First-principles data

r2SCAN+rVV10 run on a free-standing (112) film of 8 cation layers cut from tetragonal (P42/nmc) ZrO2, indexed on a 3.6 × 3.6 × 5.2 Å cell, with 1 HF taken up on each face per 37 Å² cell (remark: not checked against measurements; it may have no barrier to the lower form; only metastable) finished: surface stress fxx (x along the 5.08 Å cell edge, tensile > 0) = -1.68 N/m, surface stress component perpendicular to the 5.08 Å axis (positive in tension) = 2.58 N/m, absolute shear surface stress along the 5.08 Å lattice vector = 0.01 N/m